Calculated properties

Calculations on a Ga atom (bonded to 4 O; 3.31 Å from the defect) at an O vacancy holding two H (charge +2; as one H on metal and a hydroxyl; the missing O was bonded to 4 Ga; nearest metals Ga at 1.8 Å, Ga at 2.0 Å, Ga at 2.2 Å, Ga at 2.2 Å and Ga at 3.3 Å) in amorphous In-Ga oxide (In:Ga = 1:2) with HSE06 on r2SCAN geometries (remark: such values missed their lab check; a learned potential made the glass) yield a ⁷¹Ga quadrupolar coupling constant C_Q of -21.5 MHz.

Calculations on a Ga atom (bonded to 4 O; 3.69 Å from the defect) at an O vacancy (charge +2; the missing O was bonded to 2 In and 2 Zn; nearest metals In at 2.0 Å, In at 2.2 Å, Zn at 2.7 Å, Zn at 3.2 Å and Zn at 3.7 Å) in amorphous phase of In-Ga-Zn-O with 1:3:2 cation stoichiometry with LAK on r2SCAN geometries (remark: such values missed their lab check; a learned potential made the glass; the sign means little, as η is near 1) yield a ⁷¹Ga quadrupolar coupling constant C_Q of 9.0 MHz.

With HSE06 on r2SCAN geometries, we obtain for a Ga atom (bonded to 4 O; 4.00 Å from the defect) at an O vacancy (charge +2; the missing O was bonded to 1 In, 1 Ga and 2 Zn; nearest metals Zn at 2.0 Å, Ga at 2.1 Å, Zn at 2.1 Å, In at 2.9 Å and Zn at 3.1 Å) in a-InGaZnO4 (low density, 4.75 g/cc) (remark: such values missed their lab check; a learned potential made the glass) a ⁷¹Ga quadrupolar coupling constant C_Q of -14.8 MHz.

With LAK on r2SCAN geometries, we obtain for a Ga atom (bonded to 4 O; 2.37 Å from the defect) at interstitial H (charge +1; as a hydroxyl; nearest metals Ga at 2.4 Å, Ga at 2.4 Å, Ga at 2.9 Å, Ga at 3.1 Å and Ga at 3.7 Å) in amorphous gallium zinc oxide with an atomic Ga:Zn ratio of 1:1 (remark: such values missed their lab check; a learned potential made the glass; the sign means little, as η is near 1) a ⁷¹Ga quadrupolar coupling constant C_Q of -8.3 MHz.

With LAK on r2SCAN geometries, we obtain for a Ga atom (neighbours O at 1.86, 1.93, 1.95, 1.96 and 2.00 Å; nearest metal Ga at 2.81 Å; 2.33 Å from the defect) at interstitial H (charge +1; as a hydroxyl; nearest metals Ga at 2.3 Å, Ga at 2.3 Å, Ga at 2.8 Å, Ga at 2.8 Å and Ga at 3.2 Å) in amorphous form of Ga2O3 (remark: such values missed their lab check; a learned potential made the glass) a ⁷¹Ga quadrupolar coupling constant C_Q of 9.5 MHz and an electric field gradient asymmetry parameter of 0.53.

Calculations on a Ga atom (bonded to 4 O at 1.79 to 1.89 Å) in amorphous In-Ga-Zn oxide (In:Ga:Zn = 5:1:6) (defect-free, quenched sample 3) with r2SCAN with semicore states (remark: such values missed their lab check; a learned potential made the glass) yield a ⁷¹Ga quadrupolar coupling constant C_Q of 34.4 MHz.

With r²SCAN, we obtain for a Ga atom (bonded to 4 O; to 5 O without the defect; 3.41 Å from the defect) at an O vacancy holding one H (charge +1; as H on metal; the missing O was bonded to 1 In and 2 Ga; nearest metals Ga at 1.7 Å, Ga at 1.9 Å, In at 2.2 Å, Ga at 3.4 Å and In at 3.4 Å) in amorphous phase of In-Ga-Zn-O with 1:4:1 cation stoichiometry (remark: such values missed their lab check; a learned potential made the glass) a ⁷¹Ga quadrupolar coupling constant C_Q of 15.4 MHz and an electric field gradient asymmetry parameter of 0.22.

Calculations on a Ga atom (bonded to 4 O at 1.79 to 1.87 Å) in amorphous phase of In-Ga-Zn-O with 4:2:3 cation stoichiometry (quenched structure 4, no defects) with HSE06 on r2SCAN geometries (remark: such values missed their lab check; a learned potential made the glass) yield a ⁷¹Ga quadrupolar coupling constant C_Q of 17.2 MHz.

With LAK on r2SCAN geometries, we obtain for a Ga atom (bonded to 4 O; 3.84 Å from the defect) at interstitial H (charge +1; as a hydroxyl; nearest metals Ga at 2.4 Å, Zn at 2.5 Å, Zn at 2.5 Å, Zn at 2.6 Å and Zn at 2.8 Å) in amorphous gallium zinc oxide with an atomic Ga:Zn ratio of 1:2 (remark: such values missed their lab check; a learned potential made the glass; includes a lasting rearrangement of the glass) a ⁷¹Ga quadrupolar coupling constant C_Q of 8.6 MHz.

Calculations on a Ga atom (neighbours O at 1.82, 1.85 and 1.86 Å; H at 1.60 Å; nearest metal Zn at 3.10 Å; 1.6 Å from the defect) at an O vacancy holding one H (charge +1; as H on metal; the missing O was bonded to 2 Ga and 2 Zn; nearest metals Ga at 1.9 Å, Zn at 2.0 Å, Zn at 2.3 Å, Ga at 2.4 Å and Ga at 3.2 Å) in amorphous gallium zinc oxide with an atomic Ga:Zn ratio of 5:1 with LAK on r2SCAN geometries (remark: such values missed their lab check; a learned potential made the glass) yield a ⁷¹Ga quadrupolar coupling constant C_Q of -17.2 MHz and an electric field gradient asymmetry parameter of 0.69.

Calculations on a Ga atom (bonded to 4 O at 1.81 to 1.87 Å) (the lower in coupling of 2 such) in amorphous phase of In-Ga-Zn-O with 2:2:1 cation stoichiometry (quenched structure 3, no defects) with LAK on r2SCAN geometries (remark: such values missed their lab check; a learned potential made the glass) yield a ⁷¹Ga quadrupolar coupling constant C_Q of -16.0 MHz.

Calculations on a Ga atom (bonded to 5 O; 3.91 Å from the defect) at interstitial H (charge -1; as a hydroxyl; nearest metals Ga at 2.4 Å, Ga at 2.4 Å, In at 2.5 Å, In at 2.6 Å and Ga at 3.0 Å) in amorphous indium gallium oxide with an atomic In:Ga ratio of 1:5 with HSE06 on r2SCAN geometries (remark: such values missed their lab check; a learned potential made the glass; metals trap two of the electrons, and in HSE06 such forms are almost never as stable as charge +1) yield a ⁷¹Ga quadrupolar coupling constant C_Q of 6.9 MHz.

With LAK on r2SCAN geometries, we obtain for a Ga atom (bonded to 5 O; 3.75 Å from the defect) at an O vacancy (charge 0; the missing O was bonded to 1 In and 2 Ga; nearest metals In at 1.6 Å, Ga at 1.7 Å, Ga at 2.1 Å, Ga at 3.5 Å and Ga at 3.7 Å) in amorphous phase of In-Ga-Zn-O with 1:2:1 cation stoichiometry (remark: such values missed their lab check; a learned potential made the glass) a ⁷¹Ga quadrupolar coupling constant C_Q of 15.0 MHz.

With r²SCAN, we obtain for a Ga atom (bonded to 4 O; to 5 O without the defect; 3.54 Å from the defect) at an O vacancy (charge +2; the missing O was bonded to 2 In and 1 Ga; nearest metals Ga at 1.8 Å, In at 2.5 Å, In at 2.6 Å, In at 2.9 Å and In at 3.4 Å) in amorphous In-Ga oxide (In:Ga = 2:1) (remark: such values missed their lab check; a learned potential made the glass; includes a lasting rearrangement of the glass) a ⁷¹Ga quadrupolar coupling constant C_Q of 18.4 MHz and an electric field gradient asymmetry parameter of 0.63.

Calculations on a Ga atom (bonded to 4 O at 1.82 to 1.87 Å) (the 2nd highest in coupling of 3 such) in amorphous indium gallium oxide with an atomic In:Ga ratio of 1:1 (quenched structure 4, no defects) with HSE06 on r2SCAN geometries (remark: such values missed their lab check; a learned potential made the glass) yield a ⁷¹Ga quadrupolar coupling constant C_Q of 16.7 MHz.

Calculations on a Ga atom (bonded to 4 O; 3.41 Å from the defect) at interstitial H (charge +1; as a hydroxyl; nearest metals Zn at 2.2 Å, Zn at 2.4 Å, Zn at 2.5 Å, Ga at 2.7 Å and Zn at 2.9 Å) in amorphous gallium zinc oxide with an atomic Ga:Zn ratio of 2:1 with r²SCAN (remark: such values missed their lab check; a learned potential made the glass) yield a ⁷¹Ga quadrupolar coupling constant C_Q of -14.7 MHz and an electric field gradient asymmetry parameter of 0.83.

Calculations on a Ga atom (neighbours O at 1.85, 1.87, 1.89 and 2.08 Å; H at 1.76 Å; nearest metal In at 3.12 Å; 1.76 Å from the defect) at interstitial H (charge -1; as H on metal; nearest metals Ga at 1.8 Å, In at 2.1 Å, Zn at 2.6 Å, Zn at 2.7 Å and In at 3.0 Å) in amorphous phase of In-Ga-Zn-O with 2:1:1 cation stoichiometry with r²SCAN (remark: such values missed their lab check; a learned potential made the glass; usually not the lowest form at this charge) yield a ⁷¹Ga quadrupolar coupling constant C_Q of -11.9 MHz and an electric field gradient asymmetry parameter of 0.68.

With LAK on r2SCAN geometries, we obtain for a Ga atom (bonded to 4 O; 2.65 Å from the defect) at interstitial H (charge +1; as a hydroxyl; nearest metals In at 2.4 Å, In at 2.6 Å, Ga at 2.6 Å, Ga at 2.6 Å and Zn at 2.7 Å) in amorphous In-Ga-Zn oxide (In:Ga:Zn = 3:2:1) (remark: such values missed their lab check; a learned potential made the glass; the sign means little, as η is near 1) a ⁷¹Ga quadrupolar coupling constant C_Q of -13.0 MHz.